DFT results

Mg<sub>3</sub>La<sub>3</sub>PdIn<sub>2</sub> (No. 189) by BEEF-vdW (remark: doubtful: it includes the strain energy of another functional's geometry) -> formation energy per atom -0.47 eV/atom
CaSb3 (C2/m), neutral Ca vacancy, 32-atom cell by DFT (LDA) -> N(E) within ~0.4 eV of E<sub>F</sub> 0.309 states/eV per atom
Ba<sub>2</sub>VS<sub>4</sub> (No. 139) by PBEsol+DMFT -> maximum dynamically screened moment of a d shell in the paramagnetic state 0.811 μB, max. d-shell μ<sub>inst</sub> 1.902 μB
Ni5Ge (Cmme) by BEEF-vdW (remark: doubtful: it includes the strain energy of another functional's geometry) -> formation energy per atom -0.14 eV/atom
Ru<sub>2</sub>IrO<sub>6</sub>, thin film exposing the (0001) face, approx. thickness: 8 Å, orientation: {111} (parent cubic basis) by DFT (LDA) -> work function Φ 5.64 eV
TiIr<sub>2</sub>In (No. 123), neutral Ti monovacancy (V<sub>Ti</sub>), 32-atom host supercell by SOGGA11 -> N(E) within ~0.4 eV of E<sub>F</sub> 0.372 states/eV per atom
Co<sub>2</sub>Pt (No. 139) by DFT (LDA) -> net magnetization 1.20 μB/atom
Ni<sub>4</sub>Cu (No. 87), (110) face, t<sub>film</sub> = 3.9 Å by DFT-HSE06 (remark: doubtful) -> work function Φ 4.04 eV
Zr8PdPt7Sn2Ge2Si4 (Cm) by r2SCAN0 -> V/N 19.5 Å^3/atom
TiCo<sub>4</sub>Ni<sub>4</sub> (No. 139) by DFT-r2SCAN (remark: doubtful) -> net magnetization 0.86 μB/atom
LaRh6Si3Sb (P-6m2) by DFT-r2SCAN -> length of lattice vector a 7.207 Å, lattice parameter c 3.860 Å
Fe<sub>2</sub>Al (No. 164), (0001) face, t<sub>film</sub> = 7.6 Å by DFT (LDA) -> surface formation energy 3.19 J/m²
Ba3ScRu2O9 (P-3m1), Ca substituting for Ba (site 1 of 2), 1 in 6 by DFT-r2SCAN (remark: doubtful: it includes the strain energy of another functional's geometry) -> substitution energy 0.55 eV
BaCuAs (P63/mmc), neutral As vacancy, 24-atom cell by DFT-PBEsol -> N(E) within ~0.4 eV of E<sub>F</sub> 0.411 states/eV per atom
SrInP (No. 156), neutral P monovacancy (V<sub>P</sub>), 27-atom host supercell by DD-r2SCANH -> net magnetic moment of the simulation cell (spin only) 1 μB, maximum spin magnetic moment on a single atom 0.058 μB
Cu<sub>4</sub>ICl<sub>3</sub> (No. 215) by GFN1-xTB (tight binding) -> conduction-band effective mass 0.34 m_0
MgVO<sub>3</sub> (No. 63) by HISS (remark: doubtful) -> theoretical largest spacing between adjacent energy levels near the Fermi level 5.393 eV
Ge4SeTe3 (P2/c), (010) surface, 16.5 Å film by DFT-HSE06 -> CBM depth below vacuum 3.92 eV
Ca<sub>4</sub>Zn<sub>3</sub>Cu<sub>3</sub>Al<sub>2</sub> (No. 6) by DFT-PBEsol -> V/N 18.4 Å^3/atom
RhSnTe (No. 14), (001) face, t<sub>film</sub> = 12.0 Å by DFT-PBEsol -> surface formation energy 0.89 J/m²
InSbSnS (No. 160), (11-20) face, t<sub>film</sub> = 7.1 Å by HISS+SOC -> CBM depth below vacuum 3.92 eV
Ti<sub>3</sub>Nb<sub>2</sub>C<sub>4</sub> (No. 12), (001) face, t<sub>film</sub> = 13.1 Å by DFT-r2SCAN -> work function Φ 3.42 eV
SrMgGa4 (P-6m2) by DFT-PBEsol -> bulk modulus 51 GPa
Mg<sub>2</sub>CuGa<sub>8</sub> (No. 65), In atom occupying a Ga lattice site (In<sub>Ga</sub>) (site 1 of 3), 1/24 substitution by DFT-PBEsol -> N(E) within ~0.4 eV of E<sub>F</sub> 0.376 states/eV per atom